Simulation summary

O₁₁Ta₂Tl₂WZr [P-1] by r²SCAN → shear modulus μ 69 GPa, modulus of elasticity 181 GPa